Calculated properties

DFT-r2SCAN run on BaPd2In5 (space group No. 71) finished: plasma frequency = 4.53 eV, root mean square (RMS) electron velocity on the Fermi surface = 8.09 ×10⁵ m/s, ρλ = 20.8 ×10⁻¹⁶ Ω m², minimum plasma energy ħω_p = 3.86 eV, maximum plasma frequency = 5.14 eV, ρ × λ (best axis) = 16.5 ×10⁻¹⁶ Ω m²
DFT-r2SCAN run on CoIr (space group No. 123) finished: plasma frequency = 6.08 eV, root mean square (RMS) electron velocity on the Fermi surface = 4.27 ×10⁵ m/s, ρλ = 6.30 ×10⁻¹⁶ Ω m², minimum plasma energy ħω_p = 4.76 eV, maximum plasma frequency = 6.64 eV, ρ × λ (best axis) = 5.26 ×10⁻¹⁶ Ω m²